First-principles data

r²SCAN+rVV10 predicts that TeS2O8 in C2 has a net moment of 0.00 μB per atom.
G0W0 from r²SCAN (with r²SCAN's spin-orbit coupling added) gives ZnMgO2 in Cmmm a calculated least direct gap by G0W0 with spin-orbit coupling of 4.66 eV and a calculated excess of the least direct gap over the band gap by G0W0 with spin-orbit coupling of 0.04 eV.
r²SCAN predicts that TaTi4N5 in I4/m has a shear modulus of 194 GPa and a Young's modulus of 481 GPa.
perturbation theory (r²SCAN) predicts that AlGa3Au3CuTe8 in P-4 has an electronic permittivity, as AMSET was given it of 13.3.
r²SCANh predicts that ZnGeAsP in Cc has an electronic permittivity of 10.76, a lowest optical vibration at Γ of 87 cm⁻¹ and a highest vibration at Γ, with the longitudinal shift of 395 cm⁻¹.
r²SCAN gives LaHfN2 in Fd-3m a least plasma energy over polarisations of 4.75 eV, a ratio of the second-greatest to the greatest of the three principal plasma energies of 1, a share of sunlight that a flat surface absorbs of 41 %, a transmittance of daylight through a film 10 nm thick of 87 %, a plasmonic quality −ε1/ε2 at 633 nm of 1.65 and a reflectance at 633 nm of 62 %.
r²SCAN+rVV10 gives tungsten dioxide in Pbcn a transmittance of daylight through a film 10 nm thick of 58 %, a plasmonic quality −ε1/ε2 at 1550 nm of 0.00, a reflectance at 1550 nm of 48 % and a contrast of the reflectance between polarisations at 1550 nm of 30 points.
r²SCAN+rVV10 predicts that MnYCsSe3 in Cmcm has a largest atomic moment of 4.14 μB, a magnetisation of 0.00 T and a lead of parallel spins over the best other order of -67 meV per magnetic atom.
r²SCAN gives D1a Ni4W an energy of formation of -0.06 eV per atom.
r²SCAN+rVV10 gives GaInMgTe2Se2 in C2 a volume of 29.9 Å³ per atom.
HSE06 with spin-orbit coupling where it matters, over all directions gives SiBAs in Imm2 a mean electron mass of 0.30 electron masses.
PBEsol predicts that Ir2PtNaO6 in Cmmm has an energy of formation of -0.95 eV per atom.
MPB, on r²SCAN+rVV10 with the gap of HSE06 gives SnHfS3 in Pnma a least pitch of two waveguides at 1310 nm of 1084 nm.
r²SCAN predicts that AlTaHf2 in Cmcm has a density of 12.19 g/cm³, an energy above competing phases of 67 meV/atom, a cohesive energy of 6.26 eV/atom and a states at Fermi level of 0.63 per eV per atom.
r²SCAN predicts that Zn2Ac in Imma has a logarithmic mean energy of the phonons that couple of 7.4 meV, a London penetration depth without defects in r2SCAN of 77 nm, a coherence length without defects in r2SCAN of 33 nm, a spread of the superconducting gap over the Fermi surface in r2SCAN of 25 % and a product of λ and the phonons' mean square energy in r2SCAN of 99 meV².
HSE06, on the structure from r²SCAN+U, of the electrons alone, at long wavelengths gives BaSr3Mn4O12 in R-3m a refractive index of 2.755 and a birefringence of 0.003.